DFT results

Crystal & Symmetry & Theory & Remark & Adsorption energy of O less that of OOH by r2SCAN [eV] \\
\hline
Cu2GeTe2Se & Imm2 & r²SCAN & −2.01 eV on another face & -2.33 \\